DFT results

crystal  space group  system  theory  density of states N(E) averaged over approximately E_F ± 0.2 eV [states/eV per atom]
LiCoAs(100) surface  P4/nmm, tetragonal  film thickness 9.4 Å  r2SCAN+rVV10  0.640
TaWSe4  C2/m, monoclinic  nanosheet, 1-layer  optB88-vdW  0.532